Simulation summary

We ran r2SCAN on an O atom (neighbours Zn at 1.91 Å (which has 4 O), Ga at 1.97 Å (5 O), In at 2.10 Å (5 O); 3.74 Å from the defect) at an O vacancy holding one H (charge -1; as H on metal; the missing O was bonded to 2 In and 2 Ga; nearest metals Ga at 2.1 Å, In at 2.4 Å, Ga at 2.4 Å, In at 2.8 Å and In at 3.2 Å) in amorphous InGaZnO₄ generated with a cooling rate of 270 K/ps (remark: such values missed their lab check; a learned potential made the glass; it may ionize in a larger cell; metals trap two of the electrons, and in HSE06 such forms are almost never as stable as charge +1; includes a lasting rearrangement of the glass) and found that its ¹⁷O quadrupolar coupling constant C_Q is 3.85 MHz and its quadrupole asymmetry parameter η is 0.13. When an O atom (bonded to 2 In and 2 Ga; 2.98 Å from the defect) at an O vacancy (charge 0; the missing O was bonded to 1 In, 1 Ga and 1 Zn; nearest metals Ga at 1.5 Å, Zn at 1.6 Å, In at 2.1 Å, In at 3.2 Å and In at 3.4 Å) in amorphous multicomponent oxide with In, Ga and Zn cations in a mole ratio of 4:2:3 is calculated with HSE06 on r²SCAN geometries (remark: such values missed their lab check; a learned potential made the glass; the sign means little, as η is near 1), the ¹⁷O quadrupolar coupling constant C_Q is 2.48 MHz. We ran LAK on r²SCAN geometries on an O atom (bonded to 1 In, 1 Ga and 2 Zn at 1.92 to 2.26 Å) in amorphous multicomponent oxide with In, Ga and Zn cations in a mole ratio of 2:1:1 (defect-free, quenched sample 3) (remark: such values missed their lab check; a learned potential made the glass) and found that its ¹⁷O quadrupolar coupling constant C_Q is 2.87 MHz.